Simulation summary

r2SCAN gives platinum dialuminide (PtAl2) (space group Fm-3m, cubic) (fluorite-type structure, under a constant hydrostatic pressure of 8 GPa, in tension along [100], other stresses relaxed, stress and strain counted from the hydrostatic state) (remark: past the first instability in r2SCAN) a strain enthalpy at 55% tensile strain of 1135.5 meV/atom, a strain enthalpy at 57.5% tensile strain of 1223.6 meV/atom, a strain enthalpy at 60% tensile strain of 1310.9 meV/atom, a strain enthalpy at 62.5% tensile strain of 1396.6 meV/atom and a strain enthalpy at 65% tensile strain of 1480.0 meV/atom.

r2SCAN predicts that boron arsenide (BAs) (space group F-43m, cubic) (under a constant hydrostatic pressure of 4 GPa, in shear on (111) along [11-2], other stresses relaxed, stress and strain counted from the hydrostatic state) has a strain enthalpy at 1.4% shear strain of 1.0 meV/atom, a strain enthalpy at 3.5% shear strain of 6.3 meV/atom, a strain enthalpy at 7% shear strain of 24.5 meV/atom, a strain enthalpy at 10.5% shear strain of 53.4 meV/atom, a strain enthalpy at 14% shear strain of 91.2 meV/atom and a strain enthalpy at 17.5% shear strain of 136.0 meV/atom.